{"formula": "Se3TaTeW", "sg": "P3m1, #156", "xc": "TASK", "computed electronic band gap [eV]": 0.00}
{"formula": "AgSnY2", "sg": "Fm-3m, #225", "xc": "DFT (LDA)", "computed electronic band gap [eV]": 0.00}
{"formula": "TiGeO4", "sg": "I-4m2", "case": "-2.4% biaxial strain in the (001) plane", "xc": "DFT-r2SCAN", "remark": "doubtful", "conduction-band effective mass [m₀]": 1.14}
{"formula": "HfMoS3Te", "sg": "P3m1", "xc": "r²SCAN+rVV10", "mean atomic volume [A^3/atom]": 21.7}
{"formula": "AlAsB3P3", "sg": "Amm2, #38", "case": "at 1.5 gigapascals", "xc": "GFN1-xTB (tight binding)", "mean atomic volume [A^3/atom]": 14.4}
{"formula": "AlGaInN3", "sg": "P6_3mc, #186", "xc": "r²SCANh", "computed electronic band gap [eV]": 2.01}
{"formula": "CsCuS", "sg": "Cmcm, #63", "xc": "AM05", "mean atomic volume [A^3/atom]": 35.9}
{"formula": "ordered Zn0.25Cd0.75Te", "sg": "Amm2, #38", "xc": "DFT-PBEsol", "mean atomic volume [A^3/atom]": 32.5}
{"formula": "Si2Te", "sg": "Cmcm", "case": "at 4 GPa", "xc": "DFT-HSE06", "computed electronic band gap [eV]": 0.00}
{"formula": "AsBaCu", "sg": "P6_3/mmc, #194", "xc": "DFT-r2SCAN", "formation energy per atom [eV atom⁻¹]": -0.91}
{"formula": "HgZn4Te5", "sg": "R3m", "case": "+3% uniaxial strain along [1-100], other dimensions held", "xc": "DFT-HSE06", "computed electronic band gap [eV]": 1.12}
{"formula": "Br6CsSbZn", "sg": "P312, #149", "xc": "DFT-r2SCAN", "average ε_∞": 3.414, "mean long-wavelength refractive index": 1.848, "n_e − n_o": -0.259}